compound  space group  case  method  remark  result
Ti2Si3C5  I-4m2  -  r²SCAN  -  volume 11 Å³/atom
Pb4Bi  P-3m1  -  PBEsol  without LO-TO splitting  highest zone-center phonon 69 cm-1
Ta2CTe2  R-3m  -  r2SCAN+D3(BJ)  without LO-TO splitting  highest zone-center phonon 550 cm-1
KCuTe  P63/mmc  -  r²SCAN  without LO-TO splitting  highest zone-center phonon 180 cm-1
bismuth(III) telluride  C2/m  -  rVV10  -  highest zone-centre vibration of the computed cell 135.2 cm⁻¹
Ca2Au  Cmce  +1% uniaxial strain along [100]  r²SCAN  -  lattice constant a 4.480 Å; lattice constant b 7.030 Å; lattice constant c 12.95 Å; density 4.512 g/cm³; mean distance to the nearest neighbour 2.921 Å; shortest distance from Ca to its first shell of neighbours 2.921 Å
Nb4N5  I4/m  -  PET-MAD-S 1.6 (machine-learned potential)  -  lowest optical phonon at the zone centre (negative if imaginary) 123.4 cm⁻¹
TiAuZn2  P4/mmm  -  HSE06  -  lowest optical phonon at the zone centre (negative if imaginary) 94.26 cm⁻¹
NbCo2B2  Fmmm  -  r2SCAN-L  -  density of states within about 0.4 eV of the Fermi level 0.628 states/eV per atom
Y2Pt3Zn  R-3m  -  MACE-MPA-0 (machine-learned potential)  -  bulk modulus 131 GPa
BeOsSi  I4mm  -  PET-OMat-S (machine-learned potential)  -  volume 11 Å³/atom
rhombohedral perovskite BiAlO3  -  -  r²SCAN  -  volume 11 Å³/atom
Ga3AlSbAs3  Amm2  -  MACE-MPA-0 (machine-learned potential)  -  shear modulus (Hill average) 28.08 GPa; Young's modulus (Hill average) 72.40 GPa; highest zone-centre vibration of the computed cell 333.6 cm⁻¹; energy of mixing from Ga3AlSb4 and Ga3AlAs4 in the Amm2 structure 32.47 meV/atom; Poisson's ratio (Hill average) 0.289; Vickers hardness (empirical estimate) 4.240 GPa
Co2SnGe2  P-3m1  -  LDA  -  density of states within about 0.2 eV of the Fermi level 0.547 states/eV per atom
ScPdAg  I4mm  on the lattice of ScAuAg  SCAN  -  density of states within about 0.2 eV of the Fermi level 0.553 states/eV per atom; mean Fermi velocity 4.546 10⁵ m/s
KAsTe2  R3m  -  PET-OMAD-S (machine-learned potential)  -  shear modulus (Hill average) 14.26 GPa; Young's modulus (Hill average) 36.98 GPa; elastic constant C11 47.66 GPa; elastic constant C12 23.39 GPa; elastic constant C13 19.85 GPa; elastic constant C33 51.85 GPa